First-principles data

crystal & system & functional & remark & result \\
\hline
Mn monomer on bare NiAl(110) & - & transition-state theory on r²SCAN+rVV10 & this method missed its lab check on barriers & hopping rate per path in the easiest direction at 25 °C 380000 s⁻¹; hopping rate per path in the easiest direction at 100 °C 1.1e+07 s⁻¹; hopping rate per path in the easiest direction at 250 °C 4.7e+08 s⁻¹; hopping rate per path in the easiest direction at 400 °C 3.8e+09 s⁻¹ \\
vitreous Y₂Si₂O₇ & reaction Si-O + HF → Si-F + H-O of one molecule with one Si-O bond, at one 1.61 Å bond chosen for a low-energy saddle point, where the Si under attack has 4 O neighbours and the leaving O has 1 Si and 2 Y, its other bonds lying at 88° and 141° to this one & PBE0-D3(BJ) on r²SCAN+rVV10 geometries & the same calculation in r2SCAN+rVV10 missed its lab check on reaction energies; a learned potential made the glass; other bonds change too; the search is unsure in glasses with a metal; the molecule splits at another bond first; the attacked bond doesn't fully break & energy of reaction from the separated gas molecule and glass, negative when energetically favored -0.33 eV \\